1. cubic Mo$_2$MnRu$_3$Zn$_2$ (space group Pn$\bar{3}$m): r2SCAN meta-GGA G 85 GPa, elastic modulus 226 GPa
2. tetragonal Cs$_4$SnTe$_4$ (space group I$\bar{4}$2m): r2SCAN+rVV10 G 4 GPa, elastic modulus 11 GPa
3. (110)-oriented cubic ZnGa$_6$PbAs$_8$ surface (space group F$\bar{4}$3m): r2SCAN meta-GGA E$_{vac}$ − E$_F$ 5.15 eV
4. (100)-oriented cubic Ti$_4$As$_3$ surface (space group I$\bar{4}$3d): r2SCAN meta-GGA γ$_{surf}$ 1.30 J m-2